DFT results

With transition-state theory on RPBE//r2SCAN+rVV10, we obtain for the reaction O-BF2* + H2O → O-BF(OH)* + HF (co-reactant's ligand exchange; following O-H* + BF3 → O-BF2* + HF; the grafted B is bonded to one O of the surface) on α-cristobalite SiO2(101) surface with 4.9 single silanol groups/nm² (simulation cell of area 1.63 nm²) (remark: r2SCAN+rVV10 missed its lab check on barriers) a lg(k/s⁻¹) for passage over the barrier from the adsorbed state at 300 °C of 6.8 and a lg(k/s⁻¹) for passage over the barrier from the adsorbed state at 400 °C of 7.6.